Relaxed structures from a DFT study of Sc on Hf's site near the interface of monoclinic HfO2(001) on amorphous SiO2

They can include metastable forms and reference structures, such as a clean host or a free molecule. Learned potentials proposed many of the starting structures, and made any amorphous part.

A periodic cell (Hf49O178ScSi39, charge -1), relaxed in r2SCAN:
267
Lattice="11.4649 0 0 0.1224 11.5557 0 0 0 26.6217" pbc="T T T"
O 0.508 4.04 0.021
O 3.423 11.301 0.035
O 10.454 1.817 0.087
O 1.032 6.69 0.087
O 2.983 8.541 0.093
O 7.904 8.881 0.098
O 6.165 4.119 0.297
O 2.765 2.293 0.534
O 9.629 5.281 0.524
O 7.411 0.274 0.631
O 5.636 6.953 0.638
O 0.621 9.394 0.699
Hf 5.641 11.389 0.694
Hf 10.206 9.004 0.96
Sc 3.812 6.848 1.144
Hf 0.755 2.212 1.219
Hf 7.756 4.487 1.25
Hf 9.1 0.759 1.401
Hf 4.717 3.208 1.41
Hf 2.327 10.017 1.466
Hf 0.163 5.585 1.558
Hf 6.899 7.99 1.645
O 1.207 0.329 1.794
O 8.306 2.682 1.821
O 3.647 4.919 1.768
O 5.852 9.698 1.855
O 10.644 7.308 2.021
O 5.48 1.46 2.37
O 10.125 10.698 2.43
O 0.927 3.76 2.526
O 7.771 6.153 2.493
O 3.281 8.361 2.585
O 10.799 1.75 2.738
O 3.89 10.98 2.743
O 6.294 4.028 2.83
O 1.642 6.267 2.845
O 8.644 8.646 2.758
O 3.547 2.853 3.243
O 10.329 5.09 3.228
O 8.119 0.541 3.29
O 1.294 9.756 3.339
O 5.818 7.537 3.415
Hf 0.348 11.549 3.645
Hf 7.142 2.285 3.68
Hf 2.625 4.625 3.674
Hf 9.504 6.949 3.711
Hf 4.824 9.356 3.707
Hf 3.975 1.036 4.007
Hf 10.863 3.349 4.139
Hf 1.776 7.931 4.128
Hf 8.682 10.281 4.087
Hf 6.318 5.698 4.162
O 1.944 0.8 4.413
O 8.856 3.027 4.515
O 4.323 5.38 4.492
O 6.657 9.996 4.453
O 11.23 7.559 4.577
O 5.867 1.299 5.037
O 1.308 3.633 5.099
O 8.218 5.918 5.132
O 10.555 10.535 5.061
O 3.656 8.243 5.164
O 11.151 1.456 5.34
O 4.37 10.719 5.34
O 6.599 3.771 5.392
O 2.068 6.072 5.43
O 8.951 8.374 5.399
O 3.6 2.038 5.917
O 8.282 11.291 5.931
O 10.499 4.378 5.966
O 5.96 6.614 6.042
O 1.371 8.945 5.953
Hf 1.598 1.734 6.273
Hf 8.482 4.047 6.339
Hf 10.856 8.613 6.344
Hf 6.283 10.951 6.275
Hf 3.931 6.354 6.371
Hf 9.909 0.405 6.699
Hf 5.319 2.739 6.707
Hf 3.115 9.645 6.733
Hf 0.777 5.054 6.776
Hf 7.708 7.34 6.788
O 2.135 11.436 7.04
O 8.975 2.227 7.136
O 6.724 9.121 7.113
O 4.379 4.533 7.151
O 11.313 6.843 7.244
O 6.217 1.042 7.659
O 1.66 3.352 7.715
O 10.885 10.273 7.656
O 8.579 5.647 7.782
O 4.011 7.952 7.776
O 4.786 10.517 7.932
O 0.104 1.288 7.954
O 7.024 3.622 8.002
O 2.45 5.916 8.053
O 9.357 8.187 8.052
O 8.829 0.074 8.527
O 2.02 9.298 8.522
O 4.287 2.427 8.551
O 11.156 4.698 8.633
O 6.663 7.024 8.693
Hf 7.917 1.866 8.897
Hf 5.673 8.804 8.937
Hf 1.093 11.107 8.87
Hf 3.327 4.205 8.972
Hf 10.239 6.506 9.069
Hf 4.715 0.591 9.277
Hf 0.168 2.886 9.366
Hf 7.107 5.197 9.43
Hf 2.501 7.551 9.449
Hf 9.387 9.829 9.354
O 2.715 0.247 9.669
O 7.4 9.523 9.739
O 9.642 2.432 9.878
O 5.1 4.886 9.872
O 0.534 7.101 9.927
O 11.265 10.116 10.211
O 6.598 0.828 10.257
O 2.027 3.165 10.308
O 8.964 5.377 10.417
O 4.431 7.726 10.404
O 0.465 0.981 10.547
O 7.336 3.286 10.54
O 5.142 10.224 10.516
O 2.831 5.59 10.648
O 9.693 7.906 10.749
O 4.326 1.609 11.079
O 2.113 8.839 11.119
O 8.974 10.949 11.148
O 11.259 3.865 11.269
Hf 2.322 1.2 11.521
O 6.718 6.114 11.539
Hf 9.22 3.623 11.589
Hf 4.714 5.916 11.632
Hf 7.066 10.447 11.604
Hf 0.121 8.247 11.712
Hf 6.138 2.187 11.791
Hf 10.759 11.527 11.831
Hf 3.856 9.46 11.9
Hf 1.559 4.582 12.033
Hf 8.423 7.021 12.372
O 7.539 8.752 12.388
O 3.037 11.142 12.367
O 5.013 3.842 12.501
O 1.467 6.876 12.58
O 11.019 9.832 12.723
O 9.647 1.645 12.806
O 2.54 2.879 12.847
O 7.212 0.66 12.887
O 4.008 7.722 13.025
O 0.706 0.663 13.146
O 7.613 3.067 13.053
O 9.364 4.926 13.104
O 5.466 10.49 13.097
O 10.493 7.067 13.19
O 3.295 5.394 13.286
Si 3.997 3.083 13.543
O 4.779 1.58 13.619
Si 8.255 1.699 13.647
Si 2.719 6.885 13.599
O 0.492 4.777 13.674
Si 10.599 5.577 13.947
Si 5.035 0.031 14.245
O 1.607 9.829 14.277
O 8.085 6.924 14.367
Si 0.842 11.298 14.462
O 10.794 11.048 15.049
O 3.863 3.492 15.059
O 2.291 7.403 15.082
O 3.937 11.015 15.102
O 8.204 1.676 15.275
O 6.142 0.236 15.397
Si 1.6 8.8 15.543
O 8.948 9.141 15.541
O 10.411 5.383 15.553
O 1.532 0.421 15.717
Si 8.232 7.681 15.76
O 11.51 8.656 15.95
Si 10.343 9.799 15.99
Si 6.888 1.387 16.229
Si 2.903 11.121 16.32
O 5.993 2.742 16.423
O 6.772 7.872 16.411
Si 4.596 3.583 16.478
O 4.764 5.166 16.746
O 2.426 9.602 16.703
O 9.046 6.932 16.983
Si 10.26 5.873 17.081
O 3.534 2.98 17.528
O 10.225 10.369 17.483
O 3.418 0.325 17.586
O 0.166 6.583 17.572
O 4.571 7.719 17.643
O 7.204 0.797 17.703
Si 6.08 8.332 17.776
Si 4.205 6.154 17.908
O 6.305 9.922 17.871
O 2.628 5.989 18.125
O 10.013 4.718 18.24
Si 3.088 1.7 18.389
O 1.513 1.719 18.72
Si 7.031 11.098 18.715
Si 1.214 6.387 18.776
Si 10.065 10.607 19.057
O 4.997 5.66 19.227
O 6.651 7.714 19.179
O 8.468 10.698 19.368
O 10.74 0.395 19.458
O 1.365 7.746 19.618
O 3.996 1.753 19.709
Si 10.71 4.41 19.707
O 0.654 5.215 19.741
Si 0.388 1.486 19.869
O 10.759 9.391 19.877
O 5.96 11.408 19.883
O 11.027 2.86 20
Si 6.141 6.446 20.045
O 7.386 5.476 20.326
O 1.818 10.162 20.441
Si 0.736 8.944 20.477
Si 4.831 0.803 20.707
O 9.79 4.883 20.956
O 1.183 1.02 21.226
O 5.431 6.842 21.459
O 3.685 0.002 21.559
O 5.838 1.718 21.564
Si 8.317 5.039 21.576
Si 2.202 11.252 21.596
O 5.209 4.216 21.936
O 0.537 8.507 22.024
O 7.733 3.616 22.159
Si 6.227 3.037 22.389
Si 5.008 5.711 22.539
O 8.252 6.215 22.706
O 1.753 10.592 23.024
O 3.499 5.796 23.057
Si 0.826 9.283 23.42
O 5.947 5.844 23.843
O 5.995 2.599 23.933
Si 7.348 6.613 24.021
O 10.906 9.723 24.094
O 10.175 0.623 24.296
O 1.637 4.662 24.313
O 7.054 8.171 24.264
O 11.183 2.951 24.39
O 1.561 8.264 24.433
Si 3.129 5.188 24.517
O 8.342 10.339 24.455
O 3.479 1.547 24.589
O 10.646 5.473 24.737
Si 9.855 10.702 24.826
Si 4.761 2.521 24.954
O 4.095 4.01 25.055
Si 0.262 4.327 25.051
Si 11.07 1.58 25.2
O 8.1 5.992 25.312
Si 7.271 9.43 25.297
O 3.198 6.423 25.563
O 1.113 1.077 25.674
O 5.95 10.271 25.664
Si 9.647 6.207 25.783
Si 2.013 7.608 25.827
Si 2.747 1.107 25.985
O 10.047 7.723 25.995
O 5.169 1.844 26.378
O 9.958 10.778 26.439

A periodic cell (Hf49O178ScSi39, charge +1), relaxed in HSE06:
267
Lattice="11.4649 0 0 0.1224 11.5557 0 0 0 26.6217" pbc="T T T"
O 0.539 4.054 0.015
O 10.507 1.753 0.104
O 3.056 8.559 0.105
O 8.041 8.8 0.091
O 3.484 11.295 0.062
O 6.207 4.093 0.32
O 0.718 9.159 0.446
O 9.659 5.213 0.512
O 7.486 0.222 0.606
O 2.787 2.263 0.578
O 5.564 6.996 0.591
Hf 5.715 11.379 0.717
Hf 10.072 8.946 0.963
Hf 0.794 2.15 1.222
Sc 3.782 6.848 1.228
Hf 7.793 4.427 1.269
Hf 9.141 0.732 1.423
Hf 4.769 3.183 1.459
Hf 0.093 5.463 1.638
Hf 6.865 7.929 1.626
Hf 2.475 10.055 1.567
O 1.228 0.245 1.769
O 8.355 2.627 1.835
O 3.754 4.905 1.847
O 5.912 9.683 1.888
O 10.716 7.272 1.986
O 5.511 1.408 2.393
O 10.165 10.625 2.381
O 0.929 3.712 2.535
O 7.781 6.125 2.456
O 3.315 8.355 2.614
O 10.855 1.675 2.742
O 1.689 6.24 2.712
O 8.682 8.596 2.7
O 6.352 3.964 2.844
O 3.917 10.927 2.763
O 10.341 5.037 3.195
O 1.262 9.682 3.23
O 8.169 0.492 3.283
O 3.572 2.817 3.258
O 5.831 7.484 3.383
Hf 7.187 2.234 3.711
Hf 2.666 4.597 3.672
Hf 9.517 6.928 3.713
Hf 0.373 11.497 3.659
Hf 4.89 9.309 3.754
Hf 4.006 1.015 4.053
Hf 1.79 7.888 4.131
Hf 8.703 10.238 4.101
Hf 10.899 3.27 4.188
Hf 6.34 5.643 4.18
O 1.969 0.734 4.408
O 8.895 2.979 4.522
O 4.351 5.333 4.509
O 6.701 9.938 4.474
O 11.251 7.507 4.553
O 5.898 1.275 5.048
O 10.575 10.514 5.036
O 1.339 3.6 5.096
O 8.246 5.899 5.096
O 3.675 8.218 5.16
O 11.188 1.429 5.336
O 4.42 10.688 5.338
O 6.642 3.745 5.391
O 2.09 6.05 5.366
O 8.989 8.345 5.358
O 3.629 2.001 5.911
O 10.525 4.358 5.935
O 1.388 8.947 5.887
O 8.311 11.262 5.909
O 5.982 6.592 6.017
Hf 1.628 1.705 6.295
Hf 10.882 8.588 6.344
Hf 6.314 10.931 6.306
Hf 8.511 4.022 6.355
Hf 3.952 6.331 6.374
Hf 9.924 0.386 6.721
Hf 5.346 2.727 6.734
Hf 3.133 9.624 6.746
Hf 0.799 5.034 6.784
Hf 7.721 7.325 6.795
O 2.165 11.414 7.04
O 9.002 2.208 7.14
O 4.404 4.514 7.148
O 6.75 9.103 7.113
O 11.343 6.827 7.223
O 10.899 10.246 7.634
O 6.229 1.018 7.662
O 1.675 3.324 7.706
O 8.586 5.63 7.748
O 4.021 7.931 7.764
O 0.129 1.258 7.944
O 4.805 10.49 7.927
O 7.047 3.592 7.993
O 2.465 5.89 8.014
O 9.377 8.163 8.023
O 8.84 0.049 8.508
O 4.302 2.413 8.541
O 2.017 9.269 8.485
O 11.174 4.678 8.595
O 6.682 7.01 8.664
Hf 7.931 1.843 8.912
Hf 5.684 8.784 8.947
Hf 1.108 11.085 8.878
Hf 3.341 4.189 8.975
Hf 10.248 6.483 9.064
Hf 4.712 0.573 9.293
Hf 0.173 2.869 9.376
Hf 7.114 5.184 9.434
Hf 9.384 9.799 9.367
Hf 2.5 7.532 9.457
O 2.719 0.236 9.668
O 7.399 9.516 9.736
O 9.653 2.408 9.874
O 5.108 4.879 9.859
O 0.536 7.082 9.915
O 11.264 10.117 10.195
O 6.595 0.831 10.257
O 2.033 3.168 10.304
O 8.981 5.34 10.356
O 4.438 7.723 10.385
O 0.481 0.976 10.54
O 7.351 3.273 10.528
O 5.147 10.218 10.512
O 2.842 5.592 10.62
O 9.697 7.899 10.721
O 4.326 1.603 11.07
O 2.119 8.826 11.088
O 8.975 10.945 11.127
O 11.261 3.858 11.243
Hf 2.326 1.209 11.535
O 6.731 6.114 11.506
Hf 9.225 3.617 11.583
Hf 4.719 5.918 11.62
Hf 7.063 10.466 11.607
Hf 0.109 8.248 11.701
Hf 6.133 2.198 11.796
Hf 10.757 11.534 11.824
Hf 3.854 9.468 11.899
Hf 1.555 4.592 12.031
O 3.016 11.133 12.346
Hf 8.391 7.042 12.424
O 7.517 8.771 12.384
O 5.013 3.862 12.466
O 1.454 6.867 12.554
O 11.016 9.836 12.695
O 9.638 1.653 12.789
O 7.21 0.676 12.876
O 2.549 2.898 12.856
O 7.619 3.075 13.037
O 3.999 7.711 12.994
O 0.691 0.66 13.139
O 9.332 4.97 13.059
O 5.45 10.529 13.085
O 3.281 5.396 13.249
O 10.466 7.089 13.19
Si 4.008 3.133 13.542
O 4.774 1.619 13.612
Si 8.253 1.709 13.644
O 0.453 4.785 13.64
Si 2.706 6.886 13.576
Si 10.569 5.589 13.925
Si 5.026 0.067 14.243
O 1.591 9.83 14.256
O 7.998 6.958 14.389
Si 0.815 11.288 14.455
O 3.966 3.623 15.033
O 2.276 7.408 15.046
O 10.768 11.033 15.034
O 3.92 11.066 15.088
O 8.203 1.693 15.264
O 6.135 0.272 15.383
O 10.352 5.376 15.514
Si 1.589 8.803 15.521
O 8.934 9.131 15.54
O 1.497 0.409 15.706
Si 8.174 7.703 15.793
O 11.506 8.662 15.938
Si 10.327 9.789 15.988
Si 6.893 1.409 16.228
Si 2.877 11.123 16.301
O 6.008 2.762 16.441
Si 4.622 3.611 16.494
O 6.75 7.937 16.499
O 2.431 9.595 16.666
O 4.803 5.16 16.896
Si 10.203 5.859 17.042
O 8.992 6.913 16.971
O 3.496 2.955 17.431
O 0.108 6.567 17.521
O 10.203 10.341 17.484
O 3.354 0.316 17.586
O 4.511 7.731 17.647
O 7.209 0.804 17.689
Si 5.995 8.388 17.835
O 6.201 9.981 17.931
Si 4.139 6.18 17.968
O 2.556 5.979 18.088
O 9.95 4.706 18.189
Si 3.019 1.719 18.327
O 1.439 1.777 18.623
Si 1.145 6.397 18.733
Si 6.997 11.144 18.729
Si 10.025 10.625 19.045
O 6.488 7.82 19.289
O 10.685 0.432 19.399
O 4.809 5.788 19.384
O 8.431 10.702 19.359
O 1.317 7.779 19.534
O 3.908 1.799 19.658
Si 10.626 4.432 19.661
O 0.549 5.272 19.731
Si 0.327 1.535 19.777
O 10.73 9.441 19.908
O 5.976 11.55 19.91
O 10.964 2.894 19.958
Si 5.973 6.568 20.166
O 7.228 5.6 20.397
Si 0.73 8.973 20.417
O 1.799 10.198 20.374
Si 4.76 0.892 20.674
O 9.659 4.883 20.882
O 1.148 1.085 21.119
O 3.632 0.053 21.512
Si 2.152 11.326 21.494
O 5.656 1.865 21.584
Si 8.225 5.092 21.551
O 5.309 6.938 21.621
O 0.622 8.505 21.974
O 7.576 3.709 22.144
O 4.991 4.329 22.137
Si 6.081 3.149 22.422
Si 4.94 5.834 22.738
O 8.291 6.234 22.721
O 1.636 10.731 22.931
Si 0.796 9.385 23.309
O 3.524 6.061 23.489
O 6.012 5.861 23.935
O 10.811 9.664 23.948
O 5.97 2.669 23.974
Si 7.407 6.632 24.024
O 1.616 4.541 24.243
O 10.223 0.568 24.305
O 7.12 8.188 24.262
O 11.178 2.871 24.408
O 1.596 8.575 24.467
O 8.327 10.387 24.504
O 3.502 1.581 24.631
Si 3.017 5.121 24.683
O 10.643 5.385 24.704
Si 9.87 10.656 24.788
Si 4.776 2.549 25.015
Si 0.251 4.246 25.027
Si 11.113 1.506 25.216
O 4.07 4.032 25.21
O 8.153 6.058 25.344
Si 7.317 9.408 25.314
O 1.162 1.048 25.709
Si 9.701 6.139 25.773
O 5.99 10.178 25.753
Si 2.8 1.098 26.015
O 10.292 7.589 26.037
Si 1.631 8.311 26.033
O 2.721 6.035 26.1
O 1.405 6.606 26.26
O 5.194 1.829 26.416
O 10.072 10.654 26.4

A periodic cell (Hf49O178ScSi39, charge +1), relaxed in HSE06:
267
Lattice="11.4649 0 0 0.1224 11.5557 0 0 0 26.6217" pbc="T T T"
O 3.36 11.19 0.029
O 10.456 1.785 0.091
O 0.475 4.013 0.054
O 1.082 6.561 0.093
O 8.075 8.774 0.088
O 5.979 3.982 0.259
O 2.742 2.192 0.505
O 9.575 5.378 0.544
O 0.684 9.147 0.501
O 7.47 0.208 0.639
Sc 4.081 6.406 0.661
O 6.083 6.556 0.698
Hf 5.696 11.356 0.663
O 3.407 8.356 1.058
Hf 9.99 9.141 1.086
Hf 0.74 2.228 1.21
Hf 7.497 4.661 1.186
Hf 4.602 3.063 1.384
Hf 9.035 0.964 1.465
Hf 0.123 5.57 1.611
Hf 2.311 10.131 1.566
O 3.571 4.816 1.73
Hf 6.912 7.977 1.724
O 1.138 0.303 1.784
O 8.214 2.822 1.771
O 5.864 9.684 1.87
O 10.593 7.389 1.981
O 5.448 1.416 2.373
O 10.085 10.756 2.383
O 0.885 3.757 2.537
O 3.291 8.375 2.501
O 7.8 6.186 2.616
O 10.783 1.767 2.742
O 8.609 8.713 2.747
O 6.224 4.097 2.802
O 3.83 10.945 2.767
O 1.581 6.259 2.882
O 3.489 2.816 3.238
O 8.125 0.647 3.318
O 10.346 5.153 3.278
O 1.199 9.732 3.272
O 5.802 7.564 3.406
Hf 0.192 0.037 3.689
Hf 7.106 2.391 3.695
Hf 2.613 4.632 3.671
Hf 9.473 6.965 3.743
Hf 4.872 9.388 3.744
Hf 3.959 1.044 4.056
Hf 8.646 10.362 4.132
Hf 10.846 3.382 4.178
Hf 6.301 5.715 4.213
Hf 1.668 7.901 4.165
O 1.92 0.775 4.419
O 8.833 3.087 4.507
O 4.297 5.396 4.483
O 6.65 10.048 4.459
O 11.19 7.567 4.61
O 5.853 1.363 5.037
O 3.587 8.3 5.048
O 10.526 10.586 5.047
O 1.301 3.663 5.102
O 8.21 5.963 5.184
O 11.143 1.49 5.338
O 4.386 10.745 5.348
O 6.587 3.821 5.378
O 2.046 6.112 5.437
O 8.931 8.423 5.383
O 3.582 2.049 5.909
O 1.328 8.971 5.94
O 8.264 11.324 5.936
O 10.489 4.387 5.983
O 5.926 6.667 6.027
Hf 1.582 1.762 6.3
Hf 6.266 10.989 6.327
Hf 8.473 4.081 6.372
Hf 3.907 6.368 6.376
Hf 10.815 8.636 6.386
Hf 9.892 0.448 6.739
Hf 5.302 2.773 6.73
Hf 3.078 9.675 6.727
Hf 0.763 5.082 6.812
Hf 7.687 7.371 6.821
O 2.118 11.459 7.036
O 8.955 2.253 7.138
O 4.361 4.561 7.143
O 6.708 9.156 7.107
O 11.297 6.87 7.254
O 6.193 1.067 7.662
O 1.641 3.366 7.718
O 3.983 7.987 7.718
O 10.86 10.296 7.653
O 8.558 5.668 7.8
O 4.766 10.539 7.927
O 0.093 1.303 7.952
O 7.005 3.639 7.992
O 2.442 5.928 8.049
O 9.339 8.206 8.044
O 8.811 0.098 8.527
O 4.269 2.45 8.535
O 2.006 9.32 8.507
O 11.152 4.721 8.634
O 6.637 7.046 8.672
Hf 7.896 1.89 8.917
Hf 5.646 8.826 8.942
Hf 1.08 11.126 8.888
Hf 3.314 4.224 8.991
Hf 10.219 6.52 9.094
Hf 4.686 0.613 9.297
Hf 0.149 2.905 9.392
Hf 9.364 9.847 9.381
Hf 7.087 5.223 9.46
Hf 2.472 7.57 9.46
O 2.692 0.28 9.663
O 7.375 9.542 9.731
O 9.626 2.453 9.867
O 5.084 4.898 9.868
O 0.521 7.106 9.936
O 11.249 10.15 10.205
O 6.576 0.856 10.256
O 2.015 3.193 10.312
O 8.954 5.389 10.416
O 4.409 7.752 10.37
O 7.327 3.303 10.537
O 5.124 10.243 10.511
O 0.455 1.004 10.557
O 2.828 5.612 10.647
O 9.689 7.925 10.735
O 4.306 1.636 11.068
O 2.1 8.833 11.113
O 8.962 10.953 11.146
O 11.245 3.87 11.263
Hf 2.309 1.22 11.539
O 6.703 6.127 11.51
Hf 9.209 3.623 11.601
Hf 4.698 5.923 11.642
Hf 7.052 10.457 11.613
Hf 0.112 8.243 11.731
Hf 6.12 2.202 11.806
Hf 10.753 11.532 11.848
Hf 3.847 9.468 11.901
Hf 1.548 4.597 12.049
O 3.011 11.141 12.329
Hf 8.407 7.03 12.394
O 7.514 8.757 12.376
O 5.004 3.864 12.5
O 1.462 6.869 12.591
O 11.006 9.83 12.715
O 9.628 1.65 12.794
O 7.198 0.668 12.879
O 2.538 2.894 12.855
O 7.608 3.064 13.047
O 4.007 7.692 12.981
O 9.337 4.938 13.091
O 5.445 10.509 13.082
O 0.688 0.649 13.164
O 10.481 7.057 13.174
O 3.282 5.382 13.287
O 4.783 1.603 13.594
Si 8.243 1.697 13.65
Si 3.993 3.11 13.556
Si 2.721 6.878 13.601
O 0.46 4.771 13.659
Si 10.573 5.569 13.946
Si 5.033 0.055 14.236
O 1.607 9.824 14.274
O 8.091 6.922 14.367
Si 0.828 11.281 14.484
O 3.889 3.488 15.076
O 2.329 7.413 15.074
O 10.789 11.006 15.071
O 3.914 11.068 15.066
O 8.204 1.662 15.269
O 6.139 0.239 15.383
O 10.392 5.348 15.538
Si 1.63 8.802 15.546
O 8.981 9.086 15.584
O 1.512 0.406 15.734
Si 8.244 7.639 15.785
O 11.553 8.633 15.965
Si 10.369 9.755 16.026
Si 6.9 1.365 16.24
Si 2.908 11.132 16.31
O 6.015 2.721 16.439
O 6.777 7.823 16.408
Si 4.627 3.569 16.499
O 2.472 9.603 16.685
O 4.803 5.149 16.759
O 9.04 6.859 16.992
Si 10.261 5.809 17.079
O 0.171 6.518 17.549
O 10.27 10.302 17.524
O 3.442 0.325 17.566
O 3.57 2.969 17.55
O 7.224 0.746 17.694
O 4.597 7.688 17.675
Si 6.113 8.278 17.789
Si 4.221 6.125 17.919
O 6.371 9.857 17.886
O 2.642 5.958 18.099
O 10.038 4.643 18.226
Si 3.122 1.682 18.397
O 1.552 1.691 18.733
Si 1.225 6.336 18.749
Si 7.072 11.051 18.718
Si 10.103 10.569 19.091
O 4.99 5.616 19.244
O 6.705 7.625 19.165
O 8.508 10.68 19.387
O 10.785 0.355 19.465
O 1.367 7.702 19.579
O 4.03 1.7 19.715
Si 10.745 4.349 19.688
O 0.676 5.169 19.721
Si 0.43 1.443 19.875
O 10.79 9.369 19.944
O 5.984 11.344 19.871
O 11.068 2.811 20.014
Si 6.179 6.366 20.024
O 7.395 5.355 20.297
Si 0.779 8.885 20.474
O 1.867 10.094 20.453
Si 4.868 0.742 20.696
O 9.82 4.822 20.934
O 1.223 0.959 21.229
O 5.898 1.645 21.541
Si 8.346 4.953 21.536
O 5.517 6.771 21.459
Si 2.246 11.198 21.589
O 3.848 11.507 21.567
O 5.285 4.133 21.962
O 0.641 8.404 22.024
O 7.79 3.547 22.187
Si 6.289 2.941 22.388
Si 5.063 5.637 22.515
O 8.294 6.165 22.642
O 3.542 5.705 22.983
O 1.778 10.54 23.027
Si 0.792 9.276 23.369
O 6.005 5.813 23.831
O 10.789 9.758 23.836
O 6.034 2.439 23.922
Si 7.395 6.602 23.923
O 7.121 8.158 24.217
O 10.127 0.651 24.294
O 11.246 2.928 24.409
O 1.685 4.68 24.361
Si 3.211 5.144 24.468
O 8.308 10.373 24.486
O 3.471 1.379 24.557
O 1.298 8.36 24.628
O 10.692 5.426 24.74
Si 9.851 10.699 24.735
Si 4.755 2.373 24.882
O 4.074 3.832 24.915
Si 0.33 4.298 25.065
Si 11.067 1.556 25.194
O 8.198 6.106 25.249
Si 7.337 9.359 25.29
O 3.522 6.29 25.509
O 1.086 1.004 25.67
Si 9.712 6.171 25.759
O 5.996 10.096 25.759
Si 2.72 1.001 25.944
O 10.402 7.698 25.906
Si 0.636 7.921 26.032
O 5.124 1.687 26.338
O 10.096 10.632 26.33
